Relaxed structures from a DFT study of the etch step *TiF + HF(g) → *TiF-F + H (on 1 O), where F is shared with Ti (HF splitting its H-F bond) on fluorinated anatase TiO2(101), with 5.2 terminal F and 5.2 bridging F per nm²

They can include metastable forms, forms that only their symmetry keeps from distorting, and reference structures, such as a clean host or a free molecule. Many lattices were held, and may come from another functional. Learned potentials proposed many of the starting structures, and made any amorphous part.

A slab (25 F, 1 H, 84 O and 48 Ti atoms), relaxed in r2SCAN+rVV10 with the first 42 atoms held:
158
Lattice="11.3252 0 0 0 10.2475 0 0 0 30" pbc="T T F"
F 3.767 3.546 6.002
F 7.538 3.544 6.002
F 11.314 3.545 6
F 1.879 8.669 6.002
F 5.65 8.667 6.001
F 9.429 8.669 6.001
F 3.764 1.224 7.089
F 7.542 1.224 7.09
F 11.317 1.224 7.089
F 1.877 6.347 7.089
F 5.652 6.347 7.089
F 9.429 6.348 7.089
Ti 3.766 3.128 7.697
Ti 7.542 3.128 7.697
Ti 11.317 3.127 7.695
Ti 1.878 8.25 7.697
Ti 5.652 8.25 7.697
Ti 9.428 8.251 7.696
O 1.878 3.411 7.979
O 5.653 3.412 7.982
O 9.428 3.411 7.98
O 3.765 8.535 7.982
O 7.541 8.535 7.98
O 11.316 8.536 7.98
O 3.765 4.921 8.495
O 7.541 4.921 8.493
O 11.316 4.92 8.493
O 1.878 10.044 8.495
O 5.653 10.044 8.493
O 9.428 10.045 8.494
Ti 3.766 0.142 8.724
Ti 7.541 0.141 8.724
Ti 11.317 0.142 8.724
Ti 1.879 5.265 8.725
Ti 5.654 5.265 8.725
Ti 9.43 5.266 8.725
O 3.767 1.957 9.402
O 7.542 1.957 9.403
O 11.316 1.958 9.403
O 1.879 7.081 9.402
O 5.655 7.081 9.403
O 9.43 7.081 9.403
O 1.878 4.926 10.568
O 5.654 4.926 10.568
O 9.428 4.925 10.567
O 3.766 10.049 10.568
O 7.54 10.049 10.568
O 11.316 10.05 10.568
Ti 3.766 1.676 11.264
Ti 7.541 1.676 11.264
Ti 11.317 1.676 11.264
Ti 1.878 6.8 11.265
Ti 5.653 6.8 11.264
Ti 9.429 6.801 11.265
O 1.879 2.019 11.469
O 5.653 2.019 11.469
O 9.429 2.019 11.468
O 3.766 7.144 11.467
O 7.541 7.144 11.469
O 11.316 7.144 11.468
O 3.766 3.509 12.025
O 7.541 3.509 12.023
O 11.316 3.509 12.025
O 1.878 8.633 12.026
O 5.653 8.633 12.026
O 9.428 8.633 12.025
Ti 1.879 3.855 12.225
Ti 5.653 3.854 12.223
Ti 9.429 3.854 12.221
Ti 3.766 8.979 12.223
Ti 7.541 8.979 12.223
Ti 11.316 8.979 12.223
O 3.766 0.588 12.908
O 7.54 0.59 12.908
O 11.316 0.589 12.908
O 1.879 5.714 12.908
O 5.651 5.713 12.908
O 9.428 5.713 12.906
O 1.879 3.557 14.096
O 5.655 3.555 14.096
O 9.427 3.555 14.093
O 3.764 8.678 14.098
O 7.54 8.68 14.096
O 11.316 8.679 14.095
Ti 3.764 0.285 14.776
Ti 7.54 0.288 14.776
Ti 11.316 0.287 14.775
Ti 1.877 5.409 14.776
Ti 5.651 5.411 14.774
Ti 9.427 5.413 14.774
O 1.878 0.632 14.98
O 5.652 0.633 14.98
O 9.427 0.636 14.977
O 3.764 5.759 14.98
O 7.538 5.759 14.977
O 11.315 5.759 14.976
O 3.766 2.122 15.53
O 7.538 2.121 15.545
O 11.316 2.122 15.54
O 1.877 7.246 15.541
O 5.651 7.246 15.542
O 9.427 7.245 15.539
Ti 9.428 2.461 15.745
Ti 7.539 7.583 15.749
Ti 1.88 2.457 15.755
Ti 5.65 2.458 15.751
Ti 3.764 7.584 15.754
Ti 11.315 7.583 15.752
O 1.877 4.346 16.434
O 5.646 4.345 16.431
O 9.426 4.348 16.424
O 3.767 9.471 16.436
O 7.538 9.47 16.431
O 11.313 9.47 16.43
O 1.897 2.187 17.609
O 5.632 2.191 17.616
O 9.431 2.197 17.607
O 3.761 7.314 17.617
O 7.537 7.316 17.61
O 11.316 7.315 17.611
Ti 1.872 4.026 18.264
Ti 5.65 4.04 18.261
Ti 9.427 4.04 18.256
Ti 3.759 9.155 18.268
Ti 7.54 9.163 18.263
Ti 11.318 9.163 18.263
O 3.759 4.348 18.539
O 7.541 4.379 18.492
O 11.31 4.381 18.494
O 1.878 9.493 18.513
O 5.649 9.493 18.521
O 9.427 9.487 18.514
O 7.541 0.76 19.006
O 11.313 0.756 19.021
O 1.878 5.875 19.041
O 5.646 5.878 19.023
O 9.424 5.885 19.036
O 3.762 0.752 19.064
Ti 5.651 1.037 19.322
Ti 9.428 1.039 19.315
Ti 3.758 6.153 19.336
Ti 7.538 6.162 19.318
Ti 11.313 6.163 19.325
Ti 1.878 1.034 19.358
F 1.774 2.927 19.903
F 9.424 2.947 19.903
F 5.731 2.952 19.911
F 3.76 8.057 19.918
F 7.536 8.064 19.91
F 11.318 8.066 19.91
F 1.826 0.556 21.028
F 5.71 0.637 21.023
F 9.415 0.627 21.01
F 3.789 5.734 21.031
F 7.521 5.727 21.01
F 11.31 5.736 21.016
F 3.683 2.643 21.763
H 4.508 2.909 22.083

A slab (25 F, 1 H, 84 O and 48 Ti atoms), relaxed in r2SCAN+rVV10 with the first 42 atoms held:
158
Lattice="11.3252 0 0 0 10.2475 0 0 0 30" pbc="T T F"
F 3.767 3.546 6.002
F 7.538 3.544 6.002
F 11.314 3.545 6
F 1.879 8.669 6.002
F 5.65 8.667 6.001
F 9.429 8.669 6.001
F 3.764 1.224 7.089
F 7.542 1.224 7.09
F 11.317 1.224 7.089
F 1.877 6.347 7.089
F 5.652 6.347 7.089
F 9.429 6.348 7.089
Ti 3.766 3.128 7.697
Ti 7.542 3.128 7.697
Ti 11.317 3.127 7.695
Ti 1.878 8.25 7.697
Ti 5.652 8.25 7.697
Ti 9.428 8.251 7.696
O 1.878 3.411 7.979
O 5.653 3.412 7.982
O 9.428 3.411 7.98
O 3.765 8.535 7.982
O 7.541 8.535 7.98
O 11.316 8.536 7.98
O 3.765 4.921 8.495
O 7.541 4.921 8.493
O 11.316 4.92 8.493
O 1.878 10.044 8.495
O 5.653 10.044 8.493
O 9.428 10.045 8.494
Ti 3.766 0.142 8.724
Ti 7.541 0.141 8.724
Ti 11.317 0.142 8.724
Ti 1.879 5.265 8.725
Ti 5.654 5.265 8.725
Ti 9.43 5.266 8.725
O 3.767 1.957 9.402
O 7.542 1.957 9.403
O 11.316 1.958 9.403
O 1.879 7.081 9.402
O 5.655 7.081 9.403
O 9.43 7.081 9.403
O 1.878 4.926 10.567
O 5.654 4.926 10.568
O 9.429 4.926 10.567
O 3.766 10.049 10.568
O 7.541 10.048 10.568
O 11.316 10.049 10.568
Ti 3.766 1.675 11.264
Ti 7.542 1.676 11.265
Ti 11.317 1.676 11.264
Ti 1.879 6.801 11.265
Ti 5.654 6.8 11.264
Ti 9.429 6.8 11.264
O 1.879 2.018 11.469
O 5.654 2.018 11.469
O 9.429 2.018 11.469
O 3.766 7.144 11.468
O 7.541 7.144 11.468
O 11.316 7.144 11.468
O 3.767 3.509 12.022
O 7.542 3.508 12.024
O 11.317 3.509 12.023
O 1.879 8.633 12.026
O 5.654 8.633 12.027
O 9.429 8.633 12.027
Ti 1.879 3.854 12.222
Ti 5.654 3.854 12.223
Ti 9.429 3.854 12.223
Ti 3.766 8.979 12.224
Ti 7.541 8.979 12.222
Ti 11.316 8.979 12.224
O 3.767 0.589 12.908
O 7.542 0.586 12.909
O 11.316 0.589 12.908
O 1.879 5.712 12.907
O 5.654 5.713 12.907
O 9.427 5.713 12.907
O 1.879 3.554 14.093
O 5.653 3.556 14.094
O 9.43 3.556 14.094
O 3.766 8.678 14.097
O 7.541 8.676 14.099
O 11.316 8.678 14.097
Ti 3.767 0.285 14.776
Ti 7.542 0.284 14.777
Ti 11.317 0.286 14.776
Ti 1.878 5.411 14.775
Ti 5.652 5.409 14.774
Ti 9.429 5.409 14.774
O 1.879 0.633 14.979
O 5.654 0.629 14.98
O 9.429 0.63 14.98
O 3.766 5.759 14.977
O 7.541 5.759 14.979
O 11.315 5.759 14.977
O 3.767 2.121 15.54
O 7.542 2.121 15.527
O 11.316 2.121 15.54
O 1.878 7.244 15.542
O 5.654 7.244 15.543
O 9.427 7.244 15.543
Ti 1.879 2.459 15.747
Ti 7.541 7.583 15.748
Ti 5.656 2.455 15.751
Ti 9.427 2.455 15.752
Ti 3.766 7.583 15.753
Ti 11.315 7.583 15.753
O 1.877 4.346 16.426
O 5.654 4.344 16.429
O 9.426 4.344 16.43
O 3.768 9.47 16.433
O 7.542 9.467 16.439
O 11.315 9.47 16.433
O 1.878 2.193 17.61
O 5.671 2.185 17.606
O 9.411 2.186 17.607
O 3.767 7.316 17.612
O 7.54 7.309 17.618
O 11.313 7.316 17.612
Ti 1.877 4.035 18.258
Ti 5.646 4.024 18.257
Ti 9.433 4.024 18.257
Ti 3.769 9.164 18.266
Ti 7.542 9.158 18.271
Ti 11.313 9.164 18.266
O 7.54 4.349 18.528
O 3.762 4.378 18.491
O 11.318 4.378 18.492
O 1.879 9.491 18.514
O 5.657 9.491 18.522
O 9.426 9.491 18.522
O 3.767 0.756 19.03
O 11.315 0.756 19.031
O 1.877 5.881 19.04
O 5.658 5.875 19.027
O 9.422 5.874 19.029
O 7.541 0.755 19.059
Ti 1.879 1.036 19.327
Ti 3.765 6.161 19.321
Ti 7.54 6.155 19.304
Ti 11.316 6.161 19.322
Ti 5.656 1.036 19.357
Ti 9.426 1.036 19.358
F 1.879 2.944 19.907
F 5.563 2.935 19.9
F 9.514 2.935 19.901
F 7.541 8.044 19.919
F 3.768 8.063 19.911
F 11.316 8.063 19.911
F 1.88 0.616 21.018
F 5.633 0.584 21.034
F 9.446 0.584 21.035
F 3.78 5.729 21.011
F 7.537 5.687 21.02
F 11.299 5.729 21.012
F 7.535 3.061 21.833
H 7.537 3.989 21.772

A slab (25 F, 1 H, 84 O and 48 Ti atoms), relaxed in r2SCAN+rVV10 with the first 42 atoms held:
158
Lattice="11.3252 0 0 0 10.2475 0 0 0 30" pbc="T T F"
F 3.767 3.546 6.002
F 7.538 3.544 6.002
F 11.314 3.545 6
F 1.879 8.669 6.002
F 5.65 8.667 6.001
F 9.429 8.669 6.001
F 3.764 1.224 7.089
F 7.542 1.224 7.09
F 11.317 1.224 7.089
F 1.877 6.347 7.089
F 5.652 6.347 7.089
F 9.429 6.348 7.089
Ti 3.766 3.128 7.697
Ti 7.542 3.128 7.697
Ti 11.317 3.127 7.695
Ti 1.878 8.25 7.697
Ti 5.652 8.25 7.697
Ti 9.428 8.251 7.696
O 1.878 3.411 7.979
O 5.653 3.412 7.982
O 9.428 3.411 7.98
O 3.765 8.535 7.982
O 7.541 8.535 7.98
O 11.316 8.536 7.98
O 3.765 4.921 8.495
O 7.541 4.921 8.493
O 11.316 4.92 8.493
O 1.878 10.044 8.495
O 5.653 10.044 8.493
O 9.428 10.045 8.494
Ti 3.766 0.142 8.724
Ti 7.541 0.141 8.724
Ti 11.317 0.142 8.724
Ti 1.879 5.265 8.725
Ti 5.654 5.265 8.725
Ti 9.43 5.266 8.725
O 3.767 1.957 9.402
O 7.542 1.957 9.403
O 11.316 1.958 9.403
O 1.879 7.081 9.402
O 5.655 7.081 9.403
O 9.43 7.081 9.403
O 1.878 4.924 10.568
O 5.654 4.925 10.568
O 9.428 4.925 10.568
O 3.767 10.049 10.567
O 7.541 10.048 10.567
O 11.316 10.049 10.567
Ti 3.767 1.675 11.263
Ti 7.542 1.674 11.264
Ti 11.317 1.675 11.264
Ti 1.88 6.799 11.266
Ti 5.655 6.799 11.264
Ti 9.429 6.798 11.264
O 1.88 2.017 11.469
O 5.655 2.018 11.469
O 9.429 2.018 11.47
O 3.767 7.142 11.469
O 7.543 7.141 11.469
O 11.318 7.142 11.469
O 3.767 3.508 12.024
O 7.542 3.508 12.025
O 11.317 3.508 12.024
O 1.88 8.632 12.025
O 5.655 8.631 12.024
O 9.43 8.632 12.024
Ti 1.88 3.852 12.222
Ti 5.655 3.854 12.222
Ti 9.43 3.853 12.223
Ti 3.767 8.977 12.222
Ti 7.542 8.977 12.223
Ti 11.317 8.976 12.221
O 3.768 0.587 12.908
O 7.542 0.586 12.908
O 11.318 0.588 12.908
O 1.88 5.711 12.908
O 5.656 5.711 12.908
O 9.43 5.711 12.909
O 1.879 3.552 14.094
O 5.654 3.553 14.096
O 9.43 3.553 14.095
O 3.767 8.676 14.094
O 7.543 8.675 14.095
O 11.317 8.677 14.095
Ti 3.769 0.283 14.774
Ti 7.543 0.283 14.775
Ti 11.317 0.283 14.774
Ti 1.879 5.408 14.775
Ti 5.655 5.408 14.776
Ti 9.429 5.406 14.776
O 1.882 0.632 14.978
O 5.656 0.631 14.979
O 9.43 0.629 14.979
O 3.768 5.755 14.978
O 7.543 5.755 14.979
O 11.318 5.754 14.979
O 3.769 2.119 15.54
O 7.543 2.118 15.537
O 11.318 2.119 15.538
O 1.879 7.242 15.538
O 5.655 7.243 15.539
O 9.43 7.242 15.54
Ti 1.881 2.456 15.747
Ti 5.656 2.458 15.748
Ti 11.318 7.58 15.749
Ti 9.431 2.455 15.751
Ti 3.768 7.579 15.751
Ti 7.543 7.579 15.752
O 1.881 4.342 16.428
O 5.657 4.345 16.433
O 9.427 4.341 16.432
O 3.767 9.465 16.43
O 7.543 9.465 16.431
O 11.319 9.468 16.43
O 1.877 2.187 17.609
O 5.662 2.188 17.609
O 9.428 2.185 17.611
O 3.769 7.309 17.611
O 7.541 7.31 17.613
O 11.317 7.312 17.609
Ti 1.88 4.035 18.259
Ti 5.656 4.038 18.267
Ti 9.43 4.03 18.263
Ti 7.545 9.15 18.262
Ti 3.766 9.151 18.261
Ti 11.317 9.152 18.261
O 3.767 4.368 18.509
O 7.542 4.36 18.524
O 11.317 4.358 18.512
O 1.88 9.483 18.513
O 5.656 9.483 18.512
O 9.43 9.484 18.511
O 7.543 0.75 19.034
O 11.318 0.749 19.032
O 3.767 0.75 19.015
O 1.876 5.878 19.017
O 9.433 5.876 19.02
O 5.656 5.873 19.053
Ti 1.879 1.034 19.316
Ti 5.654 1.032 19.305
Ti 9.429 1.03 19.328
Ti 3.764 6.155 19.333
Ti 7.545 6.155 19.341
Ti 11.316 6.153 19.325
F 1.888 2.939 19.907
F 5.631 2.934 19.898
F 9.435 2.931 19.911
F 3.769 8.06 19.911
F 7.54 8.062 19.913
F 11.316 8.057 19.91
F 1.896 0.623 21.013
F 9.433 0.601 21.018
F 5.635 0.652 21.015
F 3.711 5.734 21.02
F 11.321 5.725 21.015
F 7.595 5.757 21.03
F 5.747 4.117 22.473
H 5.292 3.324 22.594

A slab (25 F, 1 H, 84 O and 48 Ti atoms), relaxed in r2SCAN+rVV10 with the first 42 atoms held:
158
Lattice="11.3252 0 0 0 10.2475 0 0 0 30" pbc="T T F"
F 3.767 3.546 6.002
F 7.538 3.544 6.002
F 11.314 3.545 6
F 1.879 8.669 6.002
F 5.65 8.667 6.001
F 9.429 8.669 6.001
F 3.764 1.224 7.089
F 7.542 1.224 7.09
F 11.317 1.224 7.089
F 1.877 6.347 7.089
F 5.652 6.347 7.089
F 9.429 6.348 7.089
Ti 3.766 3.128 7.697
Ti 7.542 3.128 7.697
Ti 11.317 3.127 7.695
Ti 1.878 8.25 7.697
Ti 5.652 8.25 7.697
Ti 9.428 8.251 7.696
O 1.878 3.411 7.979
O 5.653 3.412 7.982
O 9.428 3.411 7.98
O 3.765 8.535 7.982
O 7.541 8.535 7.98
O 11.316 8.536 7.98
O 3.765 4.921 8.495
O 7.541 4.921 8.493
O 11.316 4.92 8.493
O 1.878 10.044 8.495
O 5.653 10.044 8.493
O 9.428 10.045 8.494
Ti 3.766 0.142 8.724
Ti 7.541 0.141 8.724
Ti 11.317 0.142 8.724
Ti 1.879 5.265 8.725
Ti 5.654 5.265 8.725
Ti 9.43 5.266 8.725
O 3.767 1.957 9.402
O 7.542 1.957 9.403
O 11.316 1.958 9.403
O 1.879 7.081 9.402
O 5.655 7.081 9.403
O 9.43 7.081 9.403
O 1.878 4.925 10.568
O 5.654 4.925 10.568
O 9.428 4.925 10.568
O 3.766 10.05 10.567
O 7.541 10.049 10.567
O 11.316 10.049 10.567
Ti 3.767 1.676 11.264
Ti 7.541 1.677 11.265
Ti 11.317 1.677 11.264
Ti 1.879 6.8 11.265
Ti 5.654 6.799 11.265
Ti 9.429 6.799 11.264
O 1.879 2.02 11.469
O 5.654 2.02 11.468
O 9.429 2.02 11.469
O 3.766 7.143 11.467
O 7.542 7.143 11.467
O 11.316 7.143 11.468
O 3.767 3.509 12.027
O 7.542 3.508 12.027
O 11.317 3.509 12.026
O 1.879 8.633 12.025
O 5.654 8.632 12.025
O 9.429 8.632 12.025
Ti 1.879 3.855 12.224
Ti 5.654 3.855 12.225
Ti 9.429 3.855 12.223
Ti 3.766 8.979 12.223
Ti 7.541 8.979 12.22
Ti 11.316 8.978 12.222
O 3.768 0.588 12.906
O 7.541 0.587 12.907
O 11.317 0.589 12.907
O 1.878 5.713 12.908
O 5.653 5.713 12.909
O 9.429 5.713 12.908
O 1.878 3.556 14.097
O 5.655 3.556 14.097
O 9.43 3.555 14.096
O 3.766 8.679 14.095
O 7.542 8.677 14.095
O 11.316 8.679 14.095
Ti 3.767 0.287 14.774
Ti 7.542 0.288 14.776
Ti 11.318 0.288 14.773
Ti 1.879 5.41 14.776
Ti 5.652 5.409 14.778
Ti 9.429 5.41 14.776
O 1.88 0.636 14.975
O 5.655 0.633 14.979
O 9.43 0.635 14.976
O 3.766 5.759 14.978
O 7.541 5.759 14.977
O 11.316 5.759 14.979
O 3.767 2.122 15.538
O 7.543 2.12 15.54
O 11.318 2.122 15.542
O 1.879 7.245 15.541
O 5.654 7.246 15.541
O 9.428 7.245 15.542
Ti 9.43 2.459 15.75
Ti 7.541 7.585 15.742
Ti 1.881 2.46 15.752
Ti 5.654 2.458 15.754
Ti 3.765 7.584 15.753
Ti 11.317 7.584 15.751
O 1.881 4.347 16.433
O 5.651 4.348 16.435
O 9.427 4.346 16.431
O 3.764 9.471 16.43
O 7.545 9.468 16.43
O 11.319 9.472 16.429
O 1.885 2.192 17.612
O 5.652 2.19 17.608
O 9.428 2.192 17.612
O 3.766 7.317 17.612
O 7.539 7.312 17.613
O 11.316 7.317 17.61
Ti 1.88 4.033 18.265
Ti 5.648 4.028 18.266
Ti 9.432 4.032 18.262
Ti 3.768 9.162 18.262
Ti 7.541 9.169 18.264
Ti 11.319 9.162 18.261
O 3.766 4.363 18.523
O 7.54 4.372 18.511
O 11.315 4.367 18.51
O 1.88 9.493 18.513
O 5.655 9.493 18.506
O 9.431 9.494 18.511
O 3.769 0.757 19.038
O 7.543 0.756 19.033
O 11.318 0.76 19.027
O 1.878 5.878 19.032
O 5.654 5.878 19.039
O 9.428 5.881 19.028
Ti 1.88 1.036 19.335
Ti 5.653 1.033 19.344
Ti 9.433 1.035 19.331
Ti 3.765 6.162 19.336
Ti 7.542 6.171 19.29
Ti 11.318 6.163 19.327
F 1.868 2.937 19.913
F 5.665 2.926 19.906
F 9.425 2.939 19.913
F 3.77 8.07 19.909
F 7.544 8.07 19.904
F 11.319 8.066 19.908
F 1.873 0.601 21.021
F 5.659 0.576 21.022
F 9.443 0.6 21.018
F 11.305 5.741 21.018
F 3.752 5.763 21.026
F 7.546 5.766 21.019
H 6.514 4.826 22.184
F 5.886 4.226 22.51
